Computed values

crystal  space group  case  theory  result
Ir2MoZr3  Cmmm  -  r2SCAN  average DOS within approximately ±0.2 eV of the Fermi level 0.414 states/eV per atom
Pt2Mo-type Ni2V  Immm  biaxial ε_∥ = -1.6%, (001) plane  optB88-vdW  average DOS within approximately ±0.2 eV of the Fermi level 0.830 states/eV per atom; average Fermi velocity 3.605 10⁵ m/s